Calculated properties

Nb$_3$Te$_4$ [P6$_3$/m], point defect $\mathrm{Sc_{Nb}}$, 8.33% Sc by r²SCAN -> lattice constant a 10.88 Å, lattice constant c 3.726 Å, mean distance from the doped site to its 8 nearest neighbours 3.031 Å, change in volume per atom 2.059 %